crystalline InGaZnO₄ (R3m) at a substitutional Mn doping level of 1.4×10²¹/cm³ (Zn-site fraction 11.1%) (gallium and zinc occupying different crystal layers, neutral dopant superlattice, r2SCAN cell parameters of the undoped host, SOC excluded) was studied in HSE06 on r2SCAN geometries (remark: not checked against measurements; the valence band edge is ill-defined), where its calculated Ē(second-lowest majority-spin Mn d gap level) − E_VBM equals 1.01 eV, its calculated bottom of the second-lowest majority-spin Mn d level in the gap (above the valence band edge) equals 0.95 eV, its calculated top of the second-lowest majority-spin Mn d level in the gap (above the valence band edge) equals 1.05 eV, its occupancy of the second-lowest-lying majority-spin Mn d gap state equals 100 % and its share on Mn of the second-lowest majority-spin Mn d level in the gap equals 60 %.
Within LAK on r2SCAN geometries, a 3C-SiC crystal (F-43m) with 1.5×10²¹ manganese atoms per cubic centimeter incorporated on 3.12% of its carbon sites (neutral dopant array, unrelaxed cell (undoped r2SCAN lattice), site symmetry m, SOC off) (remark: not checked against measurements; another form is close in energy, and other methods may prefer it; the valence band edge is ill-defined) is found to have a calculated Ē(second-lowest majority-spin Mn d gap level) − E_VBM of 0.99 eV, a calculated bottom of the second-lowest majority-spin Mn d level in the gap (above the valence band edge) of 0.93 eV, a calculated top of the second-lowest majority-spin Mn d level in the gap (above the valence band edge) of 1.07 eV, an occupancy of the second-lowest-lying majority-spin Mn d gap state of 100 % and a share on Mn of the second-lowest majority-spin Mn d level in the gap of 75 %.